| formula | system | theory | remark | result |
|---|---|---|---|---|
| amorphous InGaZnO4 | Ga atom (neighbours O at 1.83, 1.86, 1.87, 2.04 and 2.06 Å; nearest metal Ga at 2.82 Å), defect-free quenched configuration #3 | DFT (r2SCAN) | not checked against measurements; a learned potential made the glass | initial-state contribution to the Ga 1s binding energy shift from the average over Ga atoms in the defect-free film -0.25 eV |
| hydroxylated α-cristobalite SiO2(101) (4.9 OH/nm², single silanols) | etch step (*O)2SiF2 + PF5(g) → (*O)SiF3 + *OPF4 (PF5 breaking the Si-O back bond; once the site has reacted with 1 HF), simulation cell of 1.63 nm² | rev-vdW-DF2//r2SCAN+rVV10 | r2SCAN+rVV10 missed its lab check on barriers; a barrierless path may exist | activation energy from the adsorbed state 1.55 eV; energy of the transition state with respect to the infinitely separated reactants 1.30 eV; reverse barrier 0.85 eV; effective barrier (largest energy rise from an earlier to a later state along the pathway) 1.55 eV |